formula & symmetry & system & method & remark & result \\
\hline
Ge3Si3C2 & Pmm2, No. 25 & - & r2SCAN & doubtful: the gap is so narrow that the bands may be crossed or inverted & calculated band-gap energy 0.09 eV \\
CsYSe2 & R3m & - & RPA@r²SCAN & - & enthalpy of formation -2.02 eV/atom \\
Mg3Sc2O6 & R3m, No. 160 & - & PBEsol & - & lowest q = 0 optical phonon frequency ν_opt (minus sign if imaginary) 78.57 cm^-1; average high-frequency dielectric constant 3.703; direction-averaged n(0) 1.924; double refraction (n_e − n_o) -0.065 \\
L12 CrPd3 & Pm-3m & -1.5% uniaxial strain along [001] & PBEsol & - & density of states N(E) averaged over approximately E_F ± 0.4 eV 1.150 states/eV per atom; highest zone-center phonon frequency of the computed cell 261.6 cm^-1; highest spin magnetic moment among all atomic sites 3.010 Bohr magnetons; total energy per atom referenced to zero strain 1.238 meV atom⁻¹; uniaxial stress σ (positive in tension) -1.897 GPa \\